First-principles data

sulvanite-type copper niobium selenide by r2SCAN+rVV10 => theoretical density 5.63 g/cm3, energy above the lowest-energy combination of other phases -72 meV/atom, E_coh per atom 4.32 eV/atom
strontium copper zinc oxide (Sr9Cu2Zn4O14) (No. 12) by r2SCAN => theoretical density 5.21 g/cm3, energy above the lowest-energy combination of other phases 2 meV/atom, E_coh per atom 4.77 eV/atom
yttrium thorium arsenide (Y3ThAs4) (No. 65) by r2SCAN+rVV10 => theoretical density 6.61 g/cm3, energy above the lowest-energy combination of other phases 1 meV/atom, E_coh per atom 5.74 eV/atom, D(EF) 0.22 per eV per atom
Ba3SbBO3 (No. 194) by r2SCAN => theoretical density 4.96 g/cm3, energy above the lowest-energy combination of other phases -49 meV/atom, E_coh per atom 5.46 eV/atom
hafnium nickel arsenide (HfNi4As2) (No. 136) by r2SCAN => theoretical density 10.26 g/cm3, energy above the lowest-energy combination of other phases 12 meV/atom, E_coh per atom 4.89 eV/atom, D(EF) 0.77 per eV per atom
Y2ZnAl3 (R-3m) by r2SCAN => theoretical density 4.53 g/cm3, energy above the lowest-energy combination of other phases 14 meV/atom, E_coh per atom 3.95 eV/atom, D(EF) 0.60 per eV per atom
GeSi2O6 (No. 15) by PBEsol => theoretical density 2.89 g/cm3, energy above the lowest-energy combination of other phases 47 meV/atom
Y16BC7S8 (No. 2) by HSE06 => theoretical density 4.83 g/cm3, energy above the lowest-energy combination of other phases 40 meV/atom
barium lanthanum selenide (Ba2La2Se5) (No. 64) by r2SCAN+rVV10 => theoretical density 5.79 g/cm3, energy above the lowest-energy combination of other phases 6 meV/atom, E_coh per atom 5.32 eV/atom
Dy2FeN3 (Immm) by r2SCAN => theoretical density 9.33 g/cm3, energy above the lowest-energy combination of other phases -49 meV/atom
zirconium cadmium nitride (Zr4Cd2N) (No. 227) by r2SCAN+rVV10 => theoretical density 7.67 g/cm3, energy above the lowest-energy combination of other phases 100 meV/atom, E_coh per atom 5.11 eV/atom, D(EF) 0.67 per eV per atom
hafnium tungsten silicide (HfWSi) (No. 189) by r2SCAN => theoretical density 13.22 g/cm3, energy above the lowest-energy combination of other phases 118 meV/atom, E_coh per atom 6.90 eV/atom, D(EF) 0.99 per eV per atom
Pd4Au3Pb (I4/mmm) by r2SCAN => theoretical density 15.03 g/cm3, energy above the lowest-energy combination of other phases 19 meV/atom, E_coh per atom 3.87 eV/atom, D(EF) 0.39 per eV per atom
SmSI (R-3m) by optB86b-vdW => theoretical density 5.27 g/cm3, energy above the lowest-energy combination of other phases 9 meV/atom [experiment: density 5.25 g/cm³ (rhombohedral, direct density measurement)]
Bi12In3TiO28 (P1) by r2SCAN => theoretical density 8.68 g/cm3, energy above the lowest-energy combination of other phases 46 meV/atom, E_coh per atom 4.10 eV/atom
indium niobium oxide (InNbO3) (No. 227) by HSE06 => theoretical density 5.77 g/cm3, energy above the lowest-energy combination of other phases 87 meV/atom
Ba24Bi15O60(PO4) (R3m) by r2SCAN => theoretical density 6.53 g/cm3, energy above the lowest-energy combination of other phases 98 meV/atom, E_coh per atom 4.57 eV/atom
delafossite LaCuO2 (R-3m) by r2SCAN => theoretical density 5.38 g/cm3, energy above the lowest-energy combination of other phases 19 meV/atom, E_coh per atom 5.87 eV/atom
SnF4 (I4/mmm) by r2SCAN => theoretical density 4.94 g/cm3, E_coh per atom 3.98 eV/atom [experiment: density 4.78 g/cm³ (292 K), cohesive energy 3.69 eV per atom (heats of formation)]
palladium thallium arsenide (PdTlAs) (No. 12) by r2SCAN => theoretical density 8.95 g/cm3, E_coh per atom 3.26 eV/atom, D(EF) 0.34 per eV per atom
Zn16AgSi15O48 (No. 1) by r2SCAN => theoretical density 4.38 g/cm3
Sn8Zn4Cd3CoSb16 (No. 82) by r2SCAN+rVV10 => theoretical density 5.76 g/cm3, energy above the lowest-energy combination of other phases 46 meV/atom, E_coh per atom 2.79 eV/atom
Hf4ZrN4 (I4/m) by r2SCAN => theoretical density 12.24 g/cm3, energy above the lowest-energy combination of other phases 46 meV/atom, E_coh per atom 7.31 eV/atom, D(EF) 0.42 per eV per atom
CoGa15Si16O48 (P31m) by r2SCAN => theoretical density 4.23 g/cm3, energy above the lowest-energy combination of other phases 95 meV/atom, E_coh per atom 5.66 eV/atom
lead tantalum telluride (Pb15TaTe24) (No. 1) by r2SCANh => theoretical density 7.27 g/cm3, energy above the lowest-energy combination of other phases 125 meV/atom
V16CuSi7O56 (No. 148) by r2SCAN => theoretical density 3.02 g/cm3, energy above the lowest-energy combination of other phases 78 meV/atom, E_coh per atom 5.85 eV/atom, D(EF) 0.22 per eV per atom
quaternary Heusler AlCoFeV (No. 216) by r2SCAN => theoretical density 6.80 g/cm3, energy above the lowest-energy combination of other phases 11 meV/atom, E_coh per atom 4.75 eV/atom, D(EF) 0.35 per eV per atom
calcium zinc fluoride (CaZn2F6) (No. 162) by r2SCAN => theoretical density 4.05 g/cm3, energy above the lowest-energy combination of other phases 17 meV/atom, E_coh per atom 4.25 eV/atom
Y4As3S (I4/mmm) by r2SCAN => theoretical density 5.34 g/cm3, energy above the lowest-energy combination of other phases 0 meV/atom, E_coh per atom 5.48 eV/atom, D(EF) 0.21 per eV per atom
CuSn (P213) by r2SCAN+rVV10 => theoretical density 8.30 g/cm3, energy above the lowest-energy combination of other phases 292 meV/atom, E_coh per atom 3.52 eV/atom, D(EF) 0.40 per eV per atom
BaZn2 intermetallic (No. 74) by r2SCAN+rVV10 => theoretical density 5.92 g/cm3, energy above the lowest-energy combination of other phases 22 meV/atom, E_coh per atom 2.06 eV/atom, D(EF) 0.54 per eV per atom
YSc2Rh (Pnma) by r2SCAN => theoretical density 5.03 g/cm3, energy above the lowest-energy combination of other phases 23 meV/atom, E_coh per atom 4.93 eV/atom, D(EF) 0.93 per eV per atom